r2SCAN ΔSCF on r2SCAN+rVV10 geometries predicts that a W atom (in F5W; bonded to 5 F, and to S of the surface) of the adsorbed product of the step S-H* + WF6 → S-WF5* + HF on germanium (100) surface (2×1) whose dimers each carry one hydrogen atom and one SH group, with all the groups on the same side of the row (at a coverage of 0.78/nm²) (remark: its lab check passed, but had no case like this; its calibration, in a metal, may not carry over; the product may have lower forms; less sure, as electrons probably drifted into a level that the hole pulls down; functionals disagree widely; less sure for a transition metal in a compound) has a W 4f7/2 BE (vs. E_vac of the adsorbate-free surface, one-point calibration to experiment) of 40.40 eV.
DFT (r2SCAN) predicts that an osmium substitutional on silicon (OsSi) in TiSi (titanium monosilicide) [Pnma, orthorhombic] has an Os Bader charge of -2.04 e, an atomic magnetic moment of osmium of 0 μ_B, a V_rel of 6.4 Å3, a shortest Os-Si interatomic distance of 2.44 angstrom and a shortest Os-Ti interatomic distance of 2.49 angstrom.
LAK on r2SCAN geometries gives an O atom (bonded to 2 In and 2 Zn; 2.81 Å from the defect) at an O vacancy holding one H (charge +1; as H on metal; the missing O was bonded to 1 In, 1 Ga and 1 Zn; nearest metals Zn at 1.9 Å, In at 2.2 Å, In at 3.0 Å, Zn at 3.1 Å and Zn at 3.1 Å) in amorphous phase of In-Ga-Zn-O with 2:1:3 cation stoichiometry (remark: such values missed their lab check; a learned potential made the glass; includes a lasting rearrangement of the glass) a ¹⁷O C_Q of -2.03 MHz.
r2SCAN+rVV10 gives the band of the antisymmetric C-H stretch of CH3 bonded to C (4 modes per cell) at the reacting site after the step Si-H* + Hf(MeCp)2Me(OMe) → Si-Hf(MeCp)2(OMe)* + CH4 on H-terminated Si(100)-(2×1) (one H per dimer atom) (supercell cross-section 1.2 nm²) (remark: the product may have lower forms) a mean bond length ⟨r⟩ of the stretching bonds of 1.093 angstrom and an interatomic force constant along the bond axis, from the Cartesian Hessian of 29.9 eV/Å².
DFT (PBEsol) predicts that the band of the O-H stretch of weakly hydrogen-bonded OH bonded to Si (one mode per cell) at the reacting site after the step O-H* + SiMe3(NC4H8) → O-SiMe2(NC4H8)* + CH4 on α-cristobalite SiO₂(101) with a single-silanol density of 4.9 nm⁻² (supercell cross-section 1.6 nm²) (remark: the product may have lower forms) has a mean bond length ⟨r⟩ of the stretching bonds of 0.981 angstrom.
DFT (r2SCAN) predicts that Y-substituted ZnO (P63mc, Zn-site dopant fraction 1.39%, dopant density 5.9×10²⁰ cm⁻³) (neutral dopants arranged periodically, fixed undoped r2SCAN cell, without spin-orbit interaction) (remark: the same calculation in HSE06 missed its lab check) has an optical bandgap increase with E_F raised rigidly in the undoped host bands to give the same electron count of 0.956 eV, a m*_e,opt of the undoped host in the RBA at matched carrier density of 0.395 mₑ and an unscreened intraband plasma energy ħω_p of the dopant-free host with the Fermi level rigidly shifted to the same electron density of 1.43 eV.
TASK gives O_i near the Al₂SiO₅/GaN(0001) interface (3.1 Å into the amorphous Al2SiO5 from interface 2, the N face, (000-1), of GaN against Al2SiO5, bonded to 1 Al + 1 O at charge +1, bonded to 1 Al + 1 Si at charge -2) (remark: one site in one model; a metastable level in HSE06; the defect moves or rebonds away from this site; the same calculation in HSE06 missed its lab check) an E(0/-1) − E_V, with E_V of GaN of 1.26 eV.
r2SCAN on HSE06 geometries gives Ti on Hf's site next to Y on Zr's site in HfZrO4 [Pc] (polar orthorhombic phase, Hf and Zr in alternate (001) planes, charge 0, spin 1/2, about C1 symmetry, nucleus: O with 1 Ti at 2.03 Å, 1 Hf at 2.11 Å, 1 O at 2.23 Å and 1 Y at 2.38 Å, with the most spin) (remark: a lower, rearranged state exists) a ¹⁷O C_Q of -6.90 MHz and a site spin magnetisation (Voronoi-cell integration) of 0.469 electrons.